According to harmonic transition-state theory on optB88-vdW//rev-vdW-DF2, decomposition of adsorbed Ru(PF3)5 to adsorbed Ru(PF3)4 and adsorbed PF3 on Ru(0001) with 2.5 preadsorbed I atoms per nm² (supercell area of 1.59 nm²) (remark: the same calculation in rev-vdW-DF2 missed its lab check on clean surfaces' barriers; an adsorbed state may be short-lived; the layer rearranges into a lower form than its reference; the layer has a lower arrangement that the search missed; the search may have missed a lower arrangement of the layer; the saddle is mainly another motion than the bond's breaking; further bonds break past the saddle) has a log10 of the backward rate constant in s⁻¹ (300 °C, per site at unit coverages) of -16.5.

At the harmonic transition-state theory on RPBE//rev-vdW-DF2 level, AlH(CH3)2I* → Al(CH3)2I* + H* on Al/Cu-terminated θ-CuAl2(101) (remark: an adsorbate has partly split; the barrier may be far too high, as the path may not begin at the reactant's lowest pose; the path may not begin at the reactant's pose; no saddle was found on the path) shows a log10 of the backward rate constant in s⁻¹ (300 °C, per site at unit coverages) of 10.6.